With HSE06, we obtain for CdS (cadmium sulfide) (space group P6_3mc, no. 186) (initial structure: P63mc) a calculated lowest direct bandgap of 2.241 eV. In experiments on CdS (sphalerite, F-43m), the band gap is 2.42 eV (298 K). With r2SCAN, we obtain for Cs2TaSBr5 (space group I4mm, no. 107) an atomic volume of 35.2 A^3/atom. Calculations on GaY3N4 (space group C2/m, no. 12) with r2SCAN yield a directional harmonic mean hole mass ⟨1/mh*⟩⁻¹ of 0.520 mₑ. Calculations on Zn4SSe2Te (space group P-4m2) with PBEsol yield a heat of formation of -0.61 eV atom⁻¹. With PBEsol, we obtain for RhIn2 (space group Fm-3m, no. 225) a bulk modulus B of 108 GPa. Calculations on Hf3Zr3N2 (space group R32) (at 6 GPa) with r2SCAN yield a density of electronic states g(E) within roughly 0.2 eV on either side of the Fermi level of 0.694 states/eV per atom. With mBEEF, we obtain for AgInSe2 (silver indium selenide) (space group R-3m, no. 166) a density of electronic states g(E) within roughly 0.2 eV on either side of the Fermi level of 0.187 states/eV per atom and an avg. Fermi velocity vF of 3.221 10⁵ m/s. Calculations on SnGeSe4 (space group P-42c, no. 112) with vdW-DF2 yield a calculated lowest direct bandgap of 0.432 eV. With LDA, we obtain for Hf3TaSe8 (space group R-3m) (remark: doubtful: it includes the strain energy of another functional's geometry) a heat of formation of -1.18 eV atom⁻¹. With WC, we obtain for ScPt2Cu (space group P4/mmm, no. 123) a calculated band gap of 0.00 eV. Calculations on Na2RuBr6 (space group R-3) with rev-vdW-DF2 yield an atomic volume of 27.4 A^3/atom. With LDA, we obtain for C6H6N4O2 (space group P-1, no. 2) a calculated band gap of 2.20 eV. With HSE06+D3(BJ), we obtain for TiPtS4 (space group P-3m1, no. 164) a calculated lowest direct bandgap of 1.050 eV. With r2SCAN+D4, we obtain for C5H10CdN4O4S2 (space group P2_12_12_1, no. 19) (under an applied pressure of 4 GPa) an atomic volume of 9.5 A^3/atom. Calculations on Cd4Se3Te (space group R3m, no. 160) with evGW0@r2SCAN yield a calculated band gap of 1.08 eV. Calculations on Sr2HfNiO6 (space group P4/mmm) (P4/mmm order with 67% unlike pairs) with MACE-MPA-0 (machine-learned potential) yield a total energy with respect to the Fm-3m-ordered phase of 10.60 meV per atom. Calculations on Zr2SnTiTe8 (space group C2/m) (+1.5% biaxial strain in the (001) plane) with r2SCAN+D3(BJ) yield an atomic volume of 31.9 A^3/atom. Calculations on TiWInC (space group P63mc) with MVS yield a density of electronic states g(E) within roughly 0.2 eV on either side of the Fermi level of 0.369 states/eV per atom. With PBEsol, we obtain for Ga5N3As2 (space group Cm, no. 8) a heat of formation of -0.27 eV atom⁻¹. Calculations on NiAs-type palladium monotelluride (+2.25% [1-100]/[0001] shear strain) with PBEsol+SOC yield a density of electronic states g(E) within roughly 0.2 eV on either side of the Fermi level of 0.500 states/eV per atom and an avg. Fermi velocity vF of 5.563 10⁵ m/s. With r2SCAN+D3(BJ), we obtain for TaPt2Se3Te3 (space group P3m1, no. 156) a heat of formation of -0.46 eV atom⁻¹. Calculations on MgCo2AsP (space group I4mm, no. 107) with HISS yield an atomic volume of 13.1 A^3/atom. Calculations on ZrTa3Al2 (space group Fmm2, no. 42) with r2SCAN yield a heat of formation of -0.23 eV atom⁻¹. Calculations on BaPbAl4S8 (space group P422, no. 89) (+3% biaxial (100) strain at constant perpendicular cell length) with r2SCAN yield an E_strained − E_unstrained of 13.40 meV per atom and a mean biaxial stress (tension positive) of 2.807 GPa.